Calculated properties

Li2CdPbO4 in I-42m by SevenNet-0 (machine-learned potential) (remark: doubtful: it relaxed to a cell whose proportions differ from the given one's by over 8%) → lowest zone-centre optic mode frequency (negative when imaginary) 78.99 cm-1
ScLiZnAl in F-43m by rSCAN → formation energy -0.3 eV per atom